Simulation summary

Task: estimate the r²SCAN result for a sheet of NbW3Te2S2Se4.
Answer: work function φ 5.36 eV

Q: What does PBE give for a neutral H interstitial defect in O7 Ru1 Sr3 V1 (I4mm) (24-atom simulation cell)?
A: The spin polarization near the Fermi level is -3.93 %.

Task: estimate the PBE+D3(BJ) result for a free-standing 2D crystal of Bi1 Sb1 Se2 Te1 (R3m) (2 monolayers).
Answer: electron effective mass 0.09 m0

Q: What does PET-OMat-S (machine-learned potential) give for ordered In0.4Al0.6As0.8Sb0.2 (R3m)?
A: The lowest ω_opt(Γ) (< 0 if imaginary) is 33.01 cm^-1.

Q: What does HSE06@PBE give for PbI2 (Cmce)?
A: The calculated bandgap is 2.86 eV.
In experiments on PbI2 (P-3m1), the band gap is 2.3 eV.

Q: What does r²SCAN give for a (110) film of CdTe (about 9 Å thick, with Se for the outermost Te)?
A: The electron affinity is 4.13 eV.

Task: estimate the LDA result for a Cl-on-S substitution (next to 3 In) in ordered In0.5Ga0.5S0.5Se0.5 (R3m) (1-in-8 replacement) (remark: doubtful: it includes the strain energy of another functional's geometry).
Answer: substitutional energy 0.50 eV

Q: What does PBEsol give for a (110)-oriented half-Heusler MgCuSn surface (4.4 Å thick film)?
A: The E_surf is 0.96 J/m².

Task: estimate the PBEsol result for scandium orthoaluminate (ScAlO3) (R3c).
Answer: second-order elastic constant C13 100.5 GPa, second-order elastic constant C33 255.2 GPa, second-order elastic constant C44 103.6 GPa and ν_H 0.271

Task: estimate the r²SCAN result for a (010)-oriented S3 Sn1 Sr1 surface (Pnma) (5.8 Å thick film).
Answer: E_surf 0.50 J/m²

Q: What does PBE give for a (100)-oriented K1 La1 O3 Pd1 surface (C2/m) (19.6 Å thick film)?
A: The E_vac − E_VBM is 2.90 eV.

Task: estimate the PBE+rVV10L result for a free-standing 2D crystal of ordered Hf0.5Zr0.5S2 (C2/m) (1-layer).
Answer: electron affinity 5.29 eV

Q: What does LDA give for Al1 B1 N2 (Amm2) (remark: doubtful: the cell and its end members may not have kept one structure)?
A: The mixing enthalpy with respect to P-6m2 BN and P-6m2 AlN is 211.4 meV/atom.

Task: estimate the HSE06@PBE result for Mo3 S4 Se2 (P1).
Answer: calculated direct band gap 1.535 eV

Q: What does WC give for Si4 Ta1 Ti3 (Pmmm) (remark: doubtful: it includes the strain energy of another functional's geometry)?
A: The enthalpy of formation is -0.51 eV atom⁻¹.

Q: What does PBEsol give for a (010)-oriented MoPt2-type VNi2 surface (5.3 Å thick film) (remark: doubtful: it includes the strain energy of another functional's geometry)?
A: The E_surf is 3.59 J/m².

Q: What does PBEsol give for Ni2AuSn (Cmcm)?
A: The DOS near E_F (about ±0.2 eV) is 0.531 states/eV per atom.

Q: What does PBE give for a free-standing 2D crystal of As2 S1 Se2?
A: The mixing energy relative to isostructural As2Se3 and As2S3 sheets is -3.018 meV/atom.

Task: estimate the PBEsol result for a neutral Ti vacancy in epsilon-Ti2N (P42/mnm) (24-atom cell).
Answer: DOS near E_F (about ±0.4 eV) 0.618 states/eV per atom

Task: estimate the PBEsol result for a Se-on-N substitution in barium diazenide (BaN2) (C2/c) (1-in-16 replacement).
Answer: substitutional energy 0.83 eV

Q: What does PBEsol give for lithium chromate(V) (Li3CrO4) (Pmn2_1)?
A: The largest local magnetic moment (spin contribution) is 0.902 Bohr magnetons.

Task: estimate the PET-MAD-S 1.6 (machine-learned potential) result for a (10-11)-oriented Ag4 As2 Sr1 surface (R-3m) (11.8 Å thick film).
Answer: E_surf 1.02 J/m²

Task: estimate the r²SCAN result for the (010) surface of CaCd2C3N6 (C2/m) (10.7 Å film).
Answer: average nearest-neighbour interatomic distance 1.501 Å, film thickness measured between the outermost atomic centers 9.025 Å and minimum distance between any two atoms 1.226 Å

Task: estimate the RPBE result for a (11-20)-oriented Cd2 F1 N1 surface (R-3m) (6.9 Å thick film) (remark: doubtful).
Answer: DOS near E_F (about ±0.2 eV) 0.184 states/eV per atom

Q: What does PBE0@PBE give for Cd2 Mg1 Te3 (Cm)?
A: The calculated bandgap is 2.59 eV.

Q: What does HSEsol give for a Sb-on-Ti substitution in tetragonal lead titanium oxide (P4mm) (+2% biaxial strain in the (001) plane, 1/8 doping) (remark: doubtful: the step to a band edge, which was taken from another method's bands, may not hold here)?
A: The calculated energy gap between occupied and unoccupied states is 0.135 eV.

Task: estimate the PBEsol result for NaSbO2 (C2/c).
Answer: lowest ω_opt(Γ) (< 0 if imaginary) 68.44 cm^-1

Task: estimate the PBE0@PBE result for a sheet of InS (P63/mmc) (2 layers).
Answer: E_vac − E_VBM 6.92 eV

Q: What does HSEsol give for a neutral Te vacancy in a sheet of Sb2SeTe2 (35-atom cell)?
A: The calculated largest gap near E_F is 0.683 eV and the calculated energy gap between occupied and unoccupied states is 0.683 eV.

Task: estimate the PET-OMAD-S (machine-learned potential) result for a (001)-oriented eta-AuSn4 surface (Ccce) (10.0 Å thick film).
Answer: E_surf 0.57 J/m²

Q: What does EAM (force field) give for the (110) surface of AgPb (Pm-3m) (7.8 Å film)?
A: The E_surf is 0.57 J/m².

Task: estimate the PBEsol result for ordered In0.5Ga0.5AuS3 (P1) (remark: doubtful).
Answer: directionally averaged hole effective mass (harmonic mean) 1.018 m0